First-principles data

Formula	Space group	System	Theory	Remark	Result
TiNb₂Mo₃	Cmmm	-	PBEsol	-	lowest optical-branch frequency at the BZ center (negative for an imaginary mode) 64.29 1/cm; electron-phonon coupling constant λ 0.585; electron mean free path at 300 K 6.807 nm
Mg2GeTe4	I-42m	-	HSE06	-	lowest optical-branch frequency at the BZ center (negative for an imaginary mode) 46.62 1/cm
Ba₂AlTaO₆	Fm3̄m	-	SevenNet-0+D3(BJ) (machine-learned potential)	-	lowest optical-branch frequency at the BZ center (negative for an imaginary mode) 128.7 1/cm
ordered AlAs₀.₈Sb₀.₂	I4̄m2	-	PBEsol	-	lowest optical-branch frequency at the BZ center (negative for an imaginary mode) 56.96 1/cm
ordered In₀.₈Al₀.₂P₀.₈Sb₀.₂	Imm2	uniaxial strain ε = -0.75% along [010]	r²SCAN	-	lowest optical-branch frequency at the BZ center (negative for an imaginary mode) 38.71 1/cm
LaGaZn	C2/m	-	MACE-MPA-0 (machine-learned potential)	-	lowest optical-branch frequency at the BZ center (negative for an imaginary mode) 51.48 1/cm
ordered CdS₀.₇₅Se₀.₂₅	P3m1	-	r²SCAN	-	lowest optical-branch frequency at the BZ center (negative for an imaginary mode) 29.56 1/cm; directionally averaged lattice thermal conductivity κL at 300 K 7.777 W/(m K); κph(300 K) perpendicular to the c axis 8.323 W/(m K); κL along the c axis at 300 K 6.686 W/(m K); orientation-averaged phonon thermal conductivity at 300 K for isotopically pure material 8.028 W/(m K)
CuNbO₃	C2/m	+1.5% isotropic strain within the (100) plane	PBEsol	-	lowest optical-branch frequency at the BZ center (negative for an imaginary mode) 37.36 1/cm
PtNiB₂	Pmn2₁	-	PET-OMat-S (machine-learned potential)	-	lowest optical-branch frequency at the BZ center (negative for an imaginary mode) 88.12 1/cm
In₃RhGa₂	Immm	in the Mg₃RhGa₂ lattice	HSE06	doubtful: it relaxed to a cell whose proportions differ from the given one's by over 8%	lowest optical-branch frequency at the BZ center (negative for an imaginary mode) 55.03 1/cm
Hf₂ZrMoC₄	Pmmm	-	PBEsol	-	lowest optical-branch frequency at the BZ center (negative for an imaginary mode) 123.2 1/cm
WAlS₄	Cmmm	-	r²SCAN	-	lowest optical-branch frequency at the BZ center (negative for an imaginary mode) -159.1 1/cm
ordered Mg₀.₂Hg₀.₂Zn₀.₆S	R3m	in the CdHgZn₃S₅ lattice	r²SCAN	-	lowest optical-branch frequency at the BZ center (negative for an imaginary mode) 27.87 1/cm; relative permittivity εr (electronic contribution, averaged over directions) 5.587; polarization-averaged long-wavelength refractive index 2.364
WC-type NbN	P6̄m2	strained +1.2% in shear between [112̄0] and [0001]	HSE06	-	lowest optical-branch frequency at the BZ center (negative for an imaginary mode) 540.0 1/cm
Ti₄WPd₃	P4/mmm	-	PBEsol	-	lowest optical-branch frequency at the BZ center (negative for an imaginary mode) 63.78 1/cm
CsIF	I4/mmm	-	HSE06	-	lowest optical-branch frequency at the BZ center (negative for an imaginary mode) 33.59 1/cm
VMoPt₄	Pmmm	-	r²SCAN	-	lowest optical-branch frequency at the BZ center (negative for an imaginary mode) 70.40 1/cm
VCo₂Zn	Fm3̄m	-	PBEsol	-	lowest optical-branch frequency at the BZ center (negative for an imaginary mode) 223.8 1/cm
SnSi₂CGe₂	Imm2	-	PET-MAD-S 1.6 (machine-learned potential)	-	lowest optical-branch frequency at the BZ center (negative for an imaginary mode) 86.04 1/cm
Ca₆HfO₈	Fm3̄m	-	MACE-MPA-0 (machine-learned potential)	-	lowest optical-branch frequency at the BZ center (negative for an imaginary mode) 120.3 1/cm
ordered Ge₀.₅SiSn₀.₅C	I4̄m2	-	HSE06	-	lowest optical-branch frequency at the BZ center (negative for an imaginary mode) 126.4 1/cm
AgHg₂BSe₄	I4̄	+1.6% biaxial strain in (001), no Poisson relaxation	optPBE-vdW	-	lowest optical-branch frequency at the BZ center (negative for an imaginary mode) 14.39 1/cm
LiLaRhSb	F4̄3m	-	PBEsol	-	lowest optical-branch frequency at the BZ center (negative for an imaginary mode) 99.46 1/cm; directionally averaged lattice thermal conductivity κL at 300 K 1.737 W/(m K); orientation-averaged phonon thermal conductivity at 300 K for isotopically pure material 1.747 W/(m K); optical anisotropy Δn (ne − no) 0.000
Hf₂Mo₂CN₂	Imm2	-	PBEsol	-	lowest optical-branch frequency at the BZ center (negative for an imaginary mode) 86.96 1/cm
LaSc₂NC₂	P3̄m1	-	HSE06	-	lowest optical-branch frequency at the BZ center (negative for an imaginary mode) 115.1 1/cm
CsRbZnSe	F-43m	-	r²SCAN	doubtful: two programs disagree under PBEsol	lowest optical-branch frequency at the BZ center (negative for an imaginary mode) 47.64 1/cm
2H-NbS2	P63/mmc	+1% uniaxial strain along [11-20]	rVV10	-	lowest optical-branch frequency at the BZ center (negative for an imaginary mode) 32.32 1/cm
Sn2Se	P63/mmc	-	MACE-MPA-0 (machine-learned potential)	-	lowest optical-branch frequency at the BZ center (negative for an imaginary mode) -37.67 1/cm
W₂B₃	Imm2	-	HSE12s	-	lowest optical-branch frequency at the BZ center (negative for an imaginary mode) 151.3 1/cm
scheelite-type YVO4	I41/a	-	HSEsol	-	lowest optical-branch frequency at the BZ center (negative for an imaginary mode) 155.8 1/cm
Pb₆S₅Se	C2/m	-	PET-MAD-S 1.6 (machine-learned potential)	-	lowest optical-branch frequency at the BZ center (negative for an imaginary mode) 26.67 1/cm
Sn₃Si₂Ge	Imm2	-1.5% isotropic strain within the (001) plane	PET-OMat-S+D3(BJ) (machine-learned potential)	-	lowest optical-branch frequency at the BZ center (negative for an imaginary mode) 55.93 1/cm